We ran rev-vdW-DF2 on the reaction Ru(CH2CHCHCH2)(PhEt)* + O* → Ru(cyclo[C(CHCH3)CHCHCHCHCH])(CH2CHCHCH2)* + OH* on Ru(0001) (PhEt: ethylbenzene) (remark: the barrier may be too low, as DFT didn't follow the whole path; the barrier may be far too high, as the path may not begin at the reactant's lowest pose) and found that its ZPE(TS) − ZPE(reactant state) is -0.10 eV.